- HfRh6Zn5 [Cmmm]: DFT (r2SCAN) minimum Rh–Zn interatomic distance 2.58 Å, minimum Hf–Rh interatomic distance 2.66 Å
- NaSrVO$_4$ [P2$_1$/c, No. 14]: DFT (r2SCAN) minimum V–O interatomic distance 1.69 Å, minimum Na–O interatomic distance 2.36 Å, minimum Sr–O interatomic distance 2.50 Å
- AgMnAtO$_6$ [P312, No. 149]: DFT (r2SCAN) minimum Mn–O interatomic distance 1.90 Å, minimum At–O interatomic distance 2.04 Å, minimum Ag–O interatomic distance 2.36 Å
- Cu2CdI3Br [Cm]: r2SCAN+rVV10 minimum Cu–Br interatomic distance 2.49 Å, minimum Cu–I interatomic distance 2.59 Å, minimum Cd–Br interatomic distance 2.64 Å
- ordered Ba$_{1.5}$Sr$_{1.5}$Pd$_2$ [Amm2, No. 38]: DFT (r2SCAN) NN Pd–Pd separation 2.85 Å, minimum Sr–Pd interatomic distance 3.25 Å, minimum Ba–Pd interatomic distance 3.32 Å
- Mg3MnN3 [Cmcm]: DFT (r2SCAN) minimum Mn–N interatomic distance 1.76 Å, minimum Mg–N interatomic distance 2.16 Å
- Rb$_2$MnMoN$_4$ [C2, No. 5]: DFT (r2SCAN) minimum Mn–N interatomic distance 1.74 Å, minimum Mo–N interatomic distance 1.82 Å, minimum Rb–N interatomic distance 2.95 Å
- C$_{11}$H$_8$N$_2$ [P$\bar{1}$, No. 2]: r2SCAN+rVV10 minimum C–H interatomic distance 1.08 Å, minimum C–N interatomic distance 1.16 Å, NN C–C separation 1.37 Å
- La$_3$Au$_2$O [C2/c, No. 15]: DFT (r2SCAN) minimum La–O interatomic distance 2.30 Å, minimum La–Au interatomic distance 3.10 Å
- Zn$_2$V$_3$O$_8$ [P6$_3$mc, No. 186]: r2SCAN+U minimum V–O interatomic distance 1.87 Å, minimum Zn–O interatomic distance 1.94 Å
- Dy2Hf2Mo7O28 [C2/c]: DFT (r2SCAN) minimum Mo–O interatomic distance 1.73 Å, minimum Hf–O interatomic distance 2.03 Å, minimum Dy–O interatomic distance 2.26 Å
- Zr$_6$C$_2$O [Pnnm, No. 58]: DFT (r2SCAN) minimum Zr–O interatomic distance 2.26 Å, minimum Zr–C interatomic distance 2.28 Å